Calculated properties

compound; system; functional; remark; result
Si(001) surface with a 2×1 surface unit cell and H termination; "reaction Si2H6(g) + H* → SiH3* + SiH4(g) (exchange with a surface group; the molecule's Si atom gives one of its own H atoms to the leaving group, and takes the surface's) at a surface Si atom, A = 2.36 nm² per surface cell"; r2SCAN+rVV10; -; "d(Si–Si) at the TS (bond formed) 3.10 Å; TS bond distance Si-H, shorter of the two bonds formed in the reaction 1.57 Å; TS bond distance Si-H, longer of the two bonds formed in the reaction 2.25 Å; TS bond length of the Si–Si bond that is cleaved 2.58 Å; transition-state interatomic distance of the Si–H bond broken in the reaction, smaller of two values 1.51 Å; transition-state interatomic distance of the Si–H bond broken in the reaction, larger of two values 1.80 Å"
clean Si(001)-(2×1) surface with a nearby As atom in the nearest equivalent top site without a bond to the reaction site; reaction SiH4(g) → SiH3* + H* (dissociative adsorption) at the two atoms of one dimer (bare Si and bare Si), A = 2.36 nm² per surface cell; r2SCAN+rVV10; -; "d(Si–Si) at the TS (bond formed) 2.84 Å; TS distance between the H and Si atoms that become bonded 1.60 Å; R(Si-H) in the transition-state geometry, bond broken 1.71 Å; minimum possible magnitude of the imaginary frequency at the saddle point 178 1/cm"
H-covered 4H-SiC(000-1) surface with steps one bilayer high; reaction SiH2(g) + H* → SiH3* (insertion in a surface bond) at a surface Si atom at a step's edge, A = 2.62 nm² per surface cell; r2SCAN+rVV10; -; "d(Si–Si) at the TS (bond formed) 2.43 Å; TS distance between the Si and H atoms that become bonded 1.58 Å; R(Si-H) in the transition-state geometry, bond broken 1.92 Å; minimum possible magnitude of the imaginary frequency at the saddle point 479 1/cm"
otherwise H-covered Si(001)-2×1; "reaction SiH2Cl2(g) → SiH2Cl* + Cl* (dissociative adsorption; SiH2Cl goes to the Si atom and Cl to the Ge atom) at neighbouring atoms of two dimers in one row (bare Si and bare Ge), 2.36 nm² cell"; r2SCAN+rVV10; -; "d(Si–Si) at the TS (bond formed) 2.81 Å; TS distance between the Cl and Ge atoms that become bonded 2.60 Å; R(Si-Cl) in the transition-state geometry, bond broken 2.16 Å; minimum possible magnitude of the imaginary frequency at the saddle point 54 1/cm"
otherwise H-covered Si0.75Ge0.25(001)-2×1, strained to the lattice of Si (−1.0%); reaction Si2H6(g) → SiH3* + SiH3* (dissociative adsorption) at the two atoms of one dimer (bare Si and bare Si), 2.36 nm² cell; r2SCAN+rVV10; one random arrangement of the alloy; "Si-Si distance at the transition state (a bond that the reaction forms, shorter of two) 2.56 Å; Si-Si distance at the transition state (a bond that the reaction forms, longer of two) 2.92 Å; TS bond length of the Si–Si bond that is cleaved 2.43 Å; minimum possible magnitude of the imaginary frequency at the saddle point 213 1/cm"